Simulation summary

transition-state theory on optB88-vdW//r²SCAN+rVV10 run on amorphous HfO2 with 6.7 F per nm², reaction HfCl4 → HfCl4* (between the inhibitors) at a full inhibitor layer of aniline (bound by aniline → aniline*; 3.3 per nm²), less one molecule per cell,, 1.19 nm² cell, gas at 10 Pa (remark: not checked against measurements; a lower path may exist; from a constrained structure, not a true saddle; one patch of a glass that a learned potential made; the product can fall back, so it assumes a further step that takes 1 s; the slab has a lower form; the top may be a constrained point on the way into the layer; with estimated vibrations) finished: log10 of the net rate per site in s⁻¹, ignoring competing reactions (150 °C) = 4.1, log10 of the net rate per site in s⁻¹, ignoring competing reactions (250 °C) = 2.0, log10 of the net rate per site in s⁻¹, ignoring competing reactions (350 °C) = -0.5
rev-vdW-DF2//r²SCAN+rVV10 run on α-cristobalite SiO2(101) with 4.9 single silanols per nm², reaction O-H* + HfCp(NMe2)3 → O-Hf(NMe2)3* + CpH (with further changes of bonds; HfCp(NMe2)3 = (cyclopentadienyl)tris(dimethylamido)hafnium), 1.63 nm² cell (remark: not checked against measurements; other bonds change too; the gaseous product is hardly bound there) finished: reaction energy (from the separated reactants to the adsorbed products) = -1.42 eV
transition-state theory on r²SCAN+rVV10 run on bare TiN(100) surface, reaction Mo(CO)6 → Mo(CO)5* + CO* at a full inhibitor layer of acetylacetone (enol) (bound by Hacac → C5H7O2* + ½ H2; 3.4 per nm²), in-plane cell area 1.78 nm², pressure of the gas 10 Pa (remark: not checked against measurements; with estimated vibrations) finished: log10 of the reverse rate constant in s⁻¹ (250 °C) = 12.1
optB88-vdW//r²SCAN+rVV10 run on bare Ru(0001), reaction [C4H9S]* + Hf(MeCp)2Me2 → Me* + [C4H9S]Hf(MeCp)2Me (Hf(MeCp)2Me2 = dimethylbis(methylcyclopentadienyl)hafnium) at a full inhibitor layer of butanethiol (bound by BuSH → C4H9S* + ½ H2; 5.7 per nm²), 1.57 nm² cell (remark: not checked against measurements; a structure isn't fully relaxed; an inhibitor lifts off the surface, over an unknown barrier; from a constrained structure, not a true saddle) finished: transition-state energy (relative to the separated reactants) = 3.01 eV, activation barrier (from the adsorbed state) = 3.81 eV
transition-state theory on rev-vdW-DF2//r²SCAN+rVV10 run on clean W(110), reaction MoCp2H2 → MoH(C5H5)2* + H* (MoCp2H2 = bis(cyclopentadienyl)dihydridomolybdenum) at a full inhibitor layer of butanethiol (bound by BuSH → C4H9S* + ½ H2; 6.1 per nm²), in-plane cell area 1.48 nm², pressure of the gas 10 Pa (remark: not checked against measurements; from a constrained structure, not a true saddle; other bonds change too; the final products' energy is unknown; the inhibitors move aside, over an unknown barrier; with estimated vibrations) finished: log10 of the net rate per site in s⁻¹, ignoring competing reactions (150 °C) = -84.7, log10 of the net rate per site in s⁻¹, ignoring competing reactions (250 °C) = -68.7, log10 of the net rate per site in s⁻¹, ignoring competing reactions (350 °C) = -57.8
transition-state theory on rev-vdW-DF2//r²SCAN+rVV10 run on clean Cu(100), reaction Ru(tmm)(CO)3 → Ru(tmm)(CO)2* + CO* (Ru(tmm)(CO)3 = tricarbonyl(trimethylenemethane)ruthenium) at a full inhibitor layer of (dimethylamino)trimethylsilane (bound by SiMe3(NMe2) → SiC5H14N* + ½ H2; 2.0 per nm²), less one molecule per cell,, in-plane cell area 1.01 nm², pressure of the gas 10 Pa (remark: not checked against measurements; with estimated vibrations) finished: Arrhenius activation energy of the reaction from the adsorbed state (250 °C) = 0.31 eV, log10 of the rate constant of the reaction from the adsorbed state in s⁻¹ (250 °C) = 10.1, log10 of the reverse rate constant in s⁻¹ (250 °C) = 5.2, log10 of the forward rate per site in s⁻¹, ignoring the reverse reaction (250 °C) = 4.0